Calculated properties

Calculations on GeIr₂S₃ [P2₁] (temperature: 300, grain: 20) with Boltzmann equation in PET-MAD, on a structure that the potential relaxed and DFT didn't yield a direction-averaged lattice thermal conductivity at 300 K from the phonon BTE with a machine-learning interatomic potential of 10.52 W/m·K, a lattice contribution to the thermal conductivity at 300 K, maximum over all directions (Boltzmann transport, machine-learnt potential) of 12.20 W/m·K, a MLIP-BTE phonon thermal conductivity at 300 K, minimised over all directions of 8.91 W/m·K, a MLIP-based Boltzmann-transport lattice thermal conductivity anisotropy (highest/lowest direction) at 300 K of 1.37, an average lattice thermal conductivity without isotope scattering at 300 K from the Boltzmann transport equation with a machine-learned interatomic potential of 10.66 W/m·K and a mean relative phonon linewidth at 300 K (BTE, machine-learning potential) of 0.78 %.
With Boltzmann equation in PET-MAD, on a structure that the potential relaxed and DFT didn't, we obtain for the Ca-Mg-Sn-Bi compound CaMg₄SnBi₂ [R3̄m] (temperature: 300) a direction-averaged lattice thermal conductivity at 300 K from the phonon BTE with a machine-learning interatomic potential of 3.95 W/m·K, a lattice contribution to the thermal conductivity at 300 K, maximum over all directions (Boltzmann transport, machine-learnt potential) of 4.35 W/m·K, a MLIP-BTE phonon thermal conductivity at 300 K, minimised over all directions of 3.15 W/m·K, a MLIP-based Boltzmann-transport lattice thermal conductivity anisotropy (highest/lowest direction) at 300 K of 1.38, an average lattice thermal conductivity without isotope scattering at 300 K from the Boltzmann transport equation with a machine-learned interatomic potential of 3.99 W/m·K and a mean relative phonon linewidth at 300 K (BTE, machine-learning potential) of 1.67 %.
Calculations on La₂Pt₂O₇ (lanthanum platinum oxide) [Fd3̄m] (temperature: 300) with Boltzmann equation in PET-MAD, on a structure that the potential relaxed and DFT didn't yield a direction-averaged lattice thermal conductivity at 300 K from the phonon BTE with a machine-learning interatomic potential of 14.26 W/m·K, a lattice contribution to the thermal conductivity at 300 K, maximum over all directions (Boltzmann transport, machine-learnt potential) of 14.26 W/m·K, a MLIP-BTE phonon thermal conductivity at 300 K, minimised over all directions of 14.26 W/m·K, a MLIP-based Boltzmann-transport lattice thermal conductivity anisotropy (highest/lowest direction) at 300 K of 1.00, an average lattice thermal conductivity without isotope scattering at 300 K from the Boltzmann transport equation with a machine-learned interatomic potential of 14.29 W/m·K and a mean relative phonon linewidth at 300 K (BTE, machine-learning potential) of 1.23 %.
Calculations on Li₃YN₂ (lithium yttrium nitride) [Ia3̄] (temperature: 300) with Boltzmann equation in PET-MAD, on a structure that the potential relaxed and DFT didn't yield a direction-averaged lattice thermal conductivity at 300 K from the phonon BTE with a machine-learning interatomic potential of 3.61 W/m·K, a lattice contribution to the thermal conductivity at 300 K, maximum over all directions (Boltzmann transport, machine-learnt potential) of 3.61 W/m·K, a MLIP-BTE phonon thermal conductivity at 300 K, minimised over all directions of 3.61 W/m·K, a MLIP-based Boltzmann-transport lattice thermal conductivity anisotropy (highest/lowest direction) at 300 K of 1.00, an average lattice thermal conductivity without isotope scattering at 300 K from the Boltzmann transport equation with a machine-learned interatomic potential of 3.62 W/m·K and a mean relative phonon linewidth at 300 K (BTE, machine-learning potential) of 4.18 %.
Calculations on K₃NaLi₂P₁₈ (potassium sodium lithium phosphide) [P1] (temperature: 300) with Boltzmann equation in PET-MAD, on a structure that the potential relaxed and DFT didn't yield a direction-averaged lattice thermal conductivity at 300 K from the phonon BTE with a machine-learning interatomic potential of 0.31 W/m·K, a lattice contribution to the thermal conductivity at 300 K, maximum over all directions (Boltzmann transport, machine-learnt potential) of 0.33 W/m·K, a MLIP-BTE phonon thermal conductivity at 300 K, minimised over all directions of 0.28 W/m·K, a MLIP-based Boltzmann-transport lattice thermal conductivity anisotropy (highest/lowest direction) at 300 K of 1.20, an average lattice thermal conductivity without isotope scattering at 300 K from the Boltzmann transport equation with a machine-learned interatomic potential of 0.31 W/m·K and a mean relative phonon linewidth at 300 K (BTE, machine-learning potential) of 6.91 %.
Calculations on UVB₂O₆ [R3̄] (temperature: 300, grain: 50) with Boltzmann equation in PET-OMat, on a structure that the potential relaxed and DFT didn't yield a direction-averaged lattice thermal conductivity at 300 K from the phonon BTE with a machine-learning interatomic potential of 8.80 W/m·K, a lattice contribution to the thermal conductivity at 300 K, maximum over all directions (Boltzmann transport, machine-learnt potential) of 8.91 W/m·K, a MLIP-BTE phonon thermal conductivity at 300 K, minimised over all directions of 8.59 W/m·K, a MLIP-based Boltzmann-transport lattice thermal conductivity anisotropy (highest/lowest direction) at 300 K of 1.04, an average lattice thermal conductivity without isotope scattering at 300 K from the Boltzmann transport equation with a machine-learned interatomic potential of 8.86 W/m·K and a mean relative phonon linewidth at 300 K (BTE, machine-learning potential) of 1.86 %.
Calculations on ScSbS₃ [Pnma] (temperature: 300) with Boltzmann equation in PET-MAD, on a structure that the potential relaxed and DFT didn't yield a direction-averaged lattice thermal conductivity at 300 K from the phonon BTE with a machine-learning interatomic potential of 3.48 W/m·K, a lattice contribution to the thermal conductivity at 300 K, maximum over all directions (Boltzmann transport, machine-learnt potential) of 7.31 W/m·K, a MLIP-BTE phonon thermal conductivity at 300 K, minimised over all directions of 1.38 W/m·K, a MLIP-based Boltzmann-transport lattice thermal conductivity anisotropy (highest/lowest direction) at 300 K of 5.29, an average lattice thermal conductivity without isotope scattering at 300 K from the Boltzmann transport equation with a machine-learned interatomic potential of 3.50 W/m·K and a mean relative phonon linewidth at 300 K (BTE, machine-learning potential) of 1.64 %.
With Boltzmann equation in PET-MAD, on a structure that the potential relaxed and DFT didn't, we obtain for Ge₂ON₂ [Cmc2₁] (temperature: 300) a direction-averaged lattice thermal conductivity at 300 K from the phonon BTE with a machine-learning interatomic potential of 40.01 W/m·K, a lattice contribution to the thermal conductivity at 300 K, maximum over all directions (Boltzmann transport, machine-learnt potential) of 44.23 W/m·K, a MLIP-BTE phonon thermal conductivity at 300 K, minimised over all directions of 32.13 W/m·K, a MLIP-based Boltzmann-transport lattice thermal conductivity anisotropy (highest/lowest direction) at 300 K of 1.38, an average lattice thermal conductivity without isotope scattering at 300 K from the Boltzmann transport equation with a machine-learned interatomic potential of 42.23 W/m·K and a mean relative phonon linewidth at 300 K (BTE, machine-learning potential) of 0.70 %.
With Boltzmann equation in PET-MAD, on a structure that the potential relaxed and DFT didn't, we obtain for Pb₂GeTa₄O₁₃ [P1] (temperature: 300) a direction-averaged lattice thermal conductivity at 300 K from the phonon BTE with a machine-learning interatomic potential of 1.64 W/m·K, a lattice contribution to the thermal conductivity at 300 K, maximum over all directions (Boltzmann transport, machine-learnt potential) of 1.89 W/m·K, a MLIP-BTE phonon thermal conductivity at 300 K, minimised over all directions of 1.41 W/m·K, a MLIP-based Boltzmann-transport lattice thermal conductivity anisotropy (highest/lowest direction) at 300 K of 1.34, an average lattice thermal conductivity without isotope scattering at 300 K from the Boltzmann transport equation with a machine-learned interatomic potential of 1.65 W/m·K and a mean relative phonon linewidth at 300 K (BTE, machine-learning potential) of 3.34 %.
With Boltzmann equation in PET-MAD, on a structure that the potential relaxed and DFT didn't, we obtain for ordered Mg₀.₇₅Cd₀.₂₅PtBe₄ [P4̄3m] (temperature: 300) a direction-averaged lattice thermal conductivity at 300 K from the phonon BTE with a machine-learning interatomic potential of 8.70 W/m·K, a lattice contribution to the thermal conductivity at 300 K, maximum over all directions (Boltzmann transport, machine-learnt potential) of 8.70 W/m·K, a MLIP-BTE phonon thermal conductivity at 300 K, minimised over all directions of 8.70 W/m·K, a MLIP-based Boltzmann-transport lattice thermal conductivity anisotropy (highest/lowest direction) at 300 K of 1.00, an average lattice thermal conductivity without isotope scattering at 300 K from the Boltzmann transport equation with a machine-learned interatomic potential of 8.78 W/m·K and a mean relative phonon linewidth at 300 K (BTE, machine-learning potential) of 1.01 %.
Calculations on Ag2BiNi3O8 [P4332] (temperature: 300) with Boltzmann equation in PET-OMat, on a structure that the potential relaxed and DFT didn't yield a direction-averaged lattice thermal conductivity at 300 K from the phonon BTE with a machine-learning interatomic potential of 1.41 W/m·K, a lattice contribution to the thermal conductivity at 300 K, maximum over all directions (Boltzmann transport, machine-learnt potential) of 1.41 W/m·K, a MLIP-BTE phonon thermal conductivity at 300 K, minimised over all directions of 1.41 W/m·K, a MLIP-based Boltzmann-transport lattice thermal conductivity anisotropy (highest/lowest direction) at 300 K of 1.00, an average lattice thermal conductivity without isotope scattering at 300 K from the Boltzmann transport equation with a machine-learned interatomic potential of 1.41 W/m·K and a mean relative phonon linewidth at 300 K (BTE, machine-learning potential) of 3.40 %.
With Boltzmann equation in PET-MAD, on a structure that the potential relaxed and DFT didn't, we obtain for Ag₄CdP₁₂ (silver cadmium phosphide) [P2₁/c] (temperature: 300) a direction-averaged lattice thermal conductivity at 300 K from the phonon BTE with a machine-learning interatomic potential of 0.54 W/m·K, an average lattice thermal conductivity without isotope scattering at 300 K from the Boltzmann transport equation with a machine-learned interatomic potential of 0.54 W/m·K, a mean relative phonon linewidth at 300 K (BTE, machine-learning potential) of 4.70 %, a coherence (tunnelling) conductivity normalised to total κL at 300 K (BTE, MLIP force constants) of 40.00 %, a 4-phonon scattering normalised by total scattering for heat-transporting modes at 300 K (phonon Boltzmann equation, MLFF) of 14.0 % and a mean free path above which phonons carry half of the heat at 300 K (Boltzmann transport, machine-learned potential) of 2.0 nm.
Calculations on ordered WIrIn₀.₅Ga₀.₅ [P4̄m2] (temperature: 300) with Boltzmann equation in PET-MAD, on a structure that the potential relaxed and DFT didn't yield a direction-averaged lattice thermal conductivity at 300 K from the phonon BTE with a machine-learning interatomic potential of 8.94 W/m·K, a lattice contribution to the thermal conductivity at 300 K, maximum over all directions (Boltzmann transport, machine-learnt potential) of 9.26 W/m·K, a MLIP-BTE phonon thermal conductivity at 300 K, minimised over all directions of 8.28 W/m·K, a MLIP-based Boltzmann-transport lattice thermal conductivity anisotropy (highest/lowest direction) at 300 K of 1.12, an average lattice thermal conductivity without isotope scattering at 300 K from the Boltzmann transport equation with a machine-learned interatomic potential of 8.97 W/m·K and a mean relative phonon linewidth at 300 K (BTE, machine-learning potential) of 0.88 %.
With Boltzmann equation in PET-MAD, on a structure that the potential relaxed and DFT didn't, we obtain for beta-HfB₂O₅ (temperature: 300) a direction-averaged lattice thermal conductivity at 300 K from the phonon BTE with a machine-learning interatomic potential of 10.70 W/m·K, an average lattice thermal conductivity without isotope scattering at 300 K from the Boltzmann transport equation with a machine-learned interatomic potential of 10.81 W/m·K, a mean relative phonon linewidth at 300 K (BTE, machine-learning potential) of 0.91 %, a coherence (tunnelling) conductivity normalised to total κL at 300 K (BTE, MLIP force constants) of 4.32 %, a 4-phonon scattering normalised by total scattering for heat-transporting modes at 300 K (phonon Boltzmann equation, MLFF) of 1.8 % and a mean free path above which phonons carry half of the heat at 300 K (Boltzmann transport, machine-learned potential) of 76.2 nm.
With Boltzmann equation in PET-MAD, on a structure that the potential relaxed and DFT didn't, we obtain for HgAl₂GeSb₄ [I4̄2m] (temperature: 300, grain: 50) a direction-averaged lattice thermal conductivity at 300 K from the phonon BTE with a machine-learning interatomic potential of 4.99 W/m·K, a lattice contribution to the thermal conductivity at 300 K, maximum over all directions (Boltzmann transport, machine-learnt potential) of 5.26 W/m·K, a MLIP-BTE phonon thermal conductivity at 300 K, minimised over all directions of 4.46 W/m·K, a MLIP-based Boltzmann-transport lattice thermal conductivity anisotropy (highest/lowest direction) at 300 K of 1.18, an average lattice thermal conductivity without isotope scattering at 300 K from the Boltzmann transport equation with a machine-learned interatomic potential of 5.03 W/m·K and a mean relative phonon linewidth at 300 K (BTE, machine-learning potential) of 0.76 %.
Calculations on Os2ZrSn [Fm-3m] (temperature: 300) with Boltzmann equation in PET-OMAD, on a structure that the potential relaxed and DFT didn't yield a direction-averaged lattice thermal conductivity at 300 K from the phonon BTE with a machine-learning interatomic potential of 22.41 W/m·K, a lattice contribution to the thermal conductivity at 300 K, maximum over all directions (Boltzmann transport, machine-learnt potential) of 22.41 W/m·K, a MLIP-BTE phonon thermal conductivity at 300 K, minimised over all directions of 22.41 W/m·K, a MLIP-based Boltzmann-transport lattice thermal conductivity anisotropy (highest/lowest direction) at 300 K of 1.00, an average lattice thermal conductivity without isotope scattering at 300 K from the Boltzmann transport equation with a machine-learned interatomic potential of 24.16 W/m·K and a mean relative phonon linewidth at 300 K (BTE, machine-learning potential) of 0.36 %.
Calculations on AlSbO₄ [I4₁md] (temperature: 300) with Boltzmann equation in PET-MAD, on a structure that the potential relaxed and DFT didn't yield a direction-averaged lattice thermal conductivity at 300 K from the phonon BTE with a machine-learning interatomic potential of 27.08 W/m·K, a lattice contribution to the thermal conductivity at 300 K, maximum over all directions (Boltzmann transport, machine-learnt potential) of 32.38 W/m·K, a MLIP-BTE phonon thermal conductivity at 300 K, minimised over all directions of 24.43 W/m·K, a MLIP-based Boltzmann-transport lattice thermal conductivity anisotropy (highest/lowest direction) at 300 K of 1.33, an average lattice thermal conductivity without isotope scattering at 300 K from the Boltzmann transport equation with a machine-learned interatomic potential of 27.29 W/m·K and a mean relative phonon linewidth at 300 K (BTE, machine-learning potential) of 0.77 %.